Compound & Space group & System & Theory & Result & observed \\
\hline
Ca$_{3}$WO$_{6}$ & P2$_{1}$/c & - & HSEsol & heat of formation -2.93 eV/atom & formation enthalpy = -2933 kJ/mol, or -3.0399 eV/atom (298 K) \\
(100)-oriented YZrFe$_{4}$ surface & F-43m & - & r²SCAN & work function 3.54 eV & - \\
ordered GeTe$_{0.5}$S$_{0.5}$ & Pm & - & r2SCAN+rVV10 & magnetic moment per atom 0.00 μB/atom & - \\
IrCu2Al7 & P4/mnc & (101) surface & r²SCAN & specific surface energy 1.39 J/m^2 & - \\
ScRh4In3 & I4/mmm & - & r2SCAN+rVV10 & bulk elastic modulus 175 GPa & - \\
Sr6CdSn(BO3)6 & R-3 & (02-21) surface & r²SCAN & specific surface energy 1.02 J/m^2 & - \\
Ag$_{4}$Mo$_{5}$O$_{17}$ & P-1 & - & HSE06 & computed E$_{gap}$ 3.27 eV & - \\
spinel Lu$_{2}$MgSe$_{4}$ & - & - & G0W0 with spin-orbit coupling & computed E$_{gap}$ 2.92 eV & - \\
Ba2NbS4 & I4/mmm & - & r²SCAN & G-modulus 33 GPa; Young's modulus 86 GPa & - \\
Li$_{2}$TiTeO$_{6}$ & Pnn2 & - & HSE06 & atomic volume 10.4 Å³/atom & - \\
Hg$_{2}$CdZnS$_{4}$ & I-42m & - & a model fitted to full electron-phonon transport (PBEsol, on bands fitted to HSE06's, with spin-orbit coupling) & n-type PF_max 5.1 μW/(cm K²) & - \\
Sr$_{2}$(CN$_{2}$)Cl$_{2}$ & C2/m & - & r²SCAN & heat of formation -1.82 eV/atom & - \\